* RbPCl3F (P1): PBEsol volume 30 Å³ per atom
* InAlPAs (P3m1), shear strain of +3% between the [1-100] and [0001] directions: PBE0 calculated band gap 2.3 eV
* Ga4NP2As (Pmm2), using the Al4NP2As cell parameters: B3LYP calculated smallest direct gap 1.516 eV
* As2Te2Se (P21/m): PET-OMat-S (machine-learned potential) lowest optical phonon at the zone centre (negative if imaginary) 29.81 cm⁻¹
* Ba3SnO4 (I4/mmm): r²SCAN density of states within about 0.2 eV of the Fermi level 0.197 states/eV per atom
* SrNi2Zn2 (Fmmm): r²SCAN lattice constant a 5.861 Å, lattice constant b 5.853 Å, lattice constant c 10.11 Å, density 6.430 g/cm³, mean distance to the nearest neighbour 2.565 Å, mean distance from Ni to its 5 nearest neighbours 2.448 Å
* Hg3Al3S3IBr2 (P31m): r²SCAN mean electronic relative permittivity 5.052, long-wavelength refractive index (mean over directions) 2.248
* BaCu2SiS4 (I-42m): MACE-MPA-0 (machine-learned potential) elastic constant C44 22.59 GPa, Poisson's ratio (Hill average) 0.406, longitudinal speed of sound in a polycrystal 4.102 km/s, transverse speed of sound in a polycrystal 1.635 km/s, elastic Debye temperature 198.6 K